Computed values

- BiGeTe₃ (#162): rVV10 theoretical density 6.28 g/cm^3, formation energy with respect to competing phases 18 meV per atom, DOS(EF) 0.02 per eV per atom
- Ti₆N₅ (#12): r2SCAN theoretical density 5.23 g/cm^3, formation energy with respect to competing phases -31 meV per atom, cohesion energy 6.59 eV per atom, DOS(EF) 0.45 per eV per atom
- YCu₂Si₂ (#139): r2SCAN theoretical density 5.80 g/cm^3, formation energy with respect to competing phases -100 meV per atom, cohesion energy 4.88 eV per atom, DOS(EF) 0.23 per eV per atom
- CaCrO4 (I41/amd): r2SCAN+rVV10 theoretical density 3.22 g/cm^3, formation energy with respect to competing phases -167 meV per atom, cohesion energy 5.46 eV per atom; vs experiment: density = 3.14 g/cm³ (chromatite)
- Zn₂GeS₄ (#82): r2SCAN theoretical density 3.81 g/cm^3, formation energy with respect to competing phases 19 meV per atom, cohesion energy 3.38 eV per atom
- Ca3PI3 (I4132): r2SCAN+rVV10 theoretical density 3.83 g/cm^3, formation energy with respect to competing phases -19 meV per atom, cohesion energy 3.84 eV per atom
- HfTa3C4 (Pm-3m): r2SCAN theoretical density 14.02 g/cm^3, formation energy with respect to competing phases 11 meV per atom, cohesion energy 8.39 eV per atom, DOS(EF) 0.27 per eV per atom
- Ti₄ZnN₂ (#166): r2SCAN theoretical density 5.34 g/cm^3, formation energy with respect to competing phases 36 meV per atom, cohesion energy 5.52 eV per atom, DOS(EF) 0.69 per eV per atom
- CaLaI₅ (#63): r2SCAN+rVV10 theoretical density 4.72 g/cm^3, formation energy with respect to competing phases 32 meV per atom, cohesion energy 3.73 eV per atom
- LuNiBC (P4/nmm): r2SCAN+rVV10 theoretical density 9.46 g/cm^3, formation energy with respect to competing phases -45 meV per atom, cohesion energy 6.54 eV per atom, DOS(EF) 0.16 per eV per atom
- rhombohedral antimony tritelluride: r2SCAN theoretical density 6.08 g/cm^3, formation energy with respect to competing phases -36 meV per atom, cohesion energy 2.51 eV per atom; vs experiment: density = 6.5 g/cm³ (300 K), cohesive energy = 2.53 eV per atom (heats of formation)
- wurtzite-derived Zn₂PN₃: r2SCAN+rVV10 theoretical density 5.44 g/cm^3, formation energy with respect to competing phases -207 meV per atom, cohesion energy 4.15 eV per atom